DFT results

monoclinic HfO2 in P21/c, Ni on Hf's site, charge +2, spin 1, about C1 symmetry / HSE06 (remark: a lower, rearranged state exists) / total spin-up minus spin-down population of the Hf atoms: -0.06 electrons / total spin-up minus spin-down population of the Ni atoms: -0.05 electrons / total spin-up minus spin-down population of the O atoms: 2.10 electrons